Calculated properties

lithium bromosodalite (Li₄Al₃Si₃O₁₂Br) was studied in r2SCAN+rVV10, where its static dielectric constant equals 5.0.
brannerite-type MgV2O6 (space group C2/m) was studied in r2SCAN+rVV10, where its static dielectric constant equals 16.7.
KCO₂(NO₃) (space group P1) was studied in r²SCAN, where its static dielectric constant equals 4.9.
Li4ScSeBr5 (space group C2/m) was studied in r²SCAN, where its static dielectric constant equals 14.6.
Cs₂LiAlCl₆ (space group Fm3̄m) was studied in r2SCAN+rVV10, where its static dielectric constant equals 13.8.
HfSnS3 (space group Pnma) was studied in r²SCAN, where its static dielectric constant equals 19.3.
Within r2SCAN+rVV10, PdOsAs₂Se₂ (space group P2₁) is found to have a static dielectric constant of 37.1.
Within r2SCAN+rVV10, LuTeI (space group Cmcm) is found to have a static dielectric constant of 10.8.
Within r²SCAN, CsLaF4 (space group P4/mmm) is found to have a static dielectric constant of 8.2.
Within r2SCAN+rVV10, LiBeF₃ (lithium trifluoroberyllate) (space group Ama2) is found to have a static dielectric constant of 3.2.
TiPN₃ (space group Pmc2₁) was studied in r²SCAN, where its static dielectric constant equals 25.8.
Within r2SCAN+rVV10, ScI₃Cl₂ (space group C2/c) is found to have a static dielectric constant of 9.7.
Within PBEsol, LiBiSe₂ (space group R3̄m) is found to have a static dielectric constant of 71.2.
LiBeSi₂P (space group P3m1) was studied in r²SCAN, where its static dielectric constant equals 13.9.
Within r2SCAN+rVV10, TlIClF (space group P21/m) is found to have a static dielectric constant of 12.5.
Within HSE06, PON (phosphorus oxynitride) (space group Cc) is found to have a static dielectric constant of 5.8.